Calculated properties

When a neutral vacant C site in InTi₂ScC (P4/mmm) (30-atom cell, from the pure elements) is calculated with DFT-HSE06 (remark: doubtful: it includes the strain energy of another functional's geometry), the formation energy is 3.2 eV.